Calculated properties

r2SCAN + spin-orbit coupling predicts that holes in Ba2MgSbAs in Cmc21 (remark: The undoped crystal's own electrons and holes change the coefficient by 10 μV/K or more up to 10¹⁸ per cm³ at 900 K, and the second set's often at heavier doping and lower temperature too. Those values hang on the gap, and on giving electrons and holes the same relaxation time. r2SCAN usually makes a gap too narrow. HSE06 gives these bands a gap of 1.24 eV) has a thermoelectric power at 900 K and a carrier density of 1e+18 cm⁻³ of 609 μV K⁻¹, a thermoelectric power at 900 K and a carrier density of 1e+19 cm⁻³ of 439 μV K⁻¹, a thermoelectric power at 900 K and a carrier density of 1e+20 cm⁻³ of 251 μV K⁻¹ and a thermoelectric power at 900 K and a carrier density of 1e+21 cm⁻³ of 97 μV K⁻¹.
r2SCAN gives orthorhombic SrBaGeO4 in P212121 (remark: signs depend on the cell's orientation) a piezoelectric stress coefficient e14 of -0.07 C/m², a piezoelectric stress coefficient e25 of -0.01 C/m² and a piezoelectric stress coefficient e36 of 0.15 C/m².
r2SCAN gives rhombohedral Pd3Sr2O8 in R-3m a Frohlich constant for electrons of 1.71, an e⁻ polaron binding energy of 100 meV, an effective mass of the electron polaron of 2.9 m_e, a dimensionless Fröhlich hole–phonon coupling constant of 1.85, a binding energy of the hole polaron of 109 meV and a polaron effective mass m_p* (holes) of 3.9 m_e.
r2SCAN+rVV10 predicts that tetragonal Ca2Ba2As2O in I4/mmm (T = 600 K) has an upper cut-off frequency enclosing 50% of the integrated spectral thermal conductivity κ(ω) for 100 nm grains of 61 cm-1 and an upper cut-off frequency enclosing 90% of the integrated spectral thermal conductivity κ(ω) for 100 nm grains of 275 cm-1.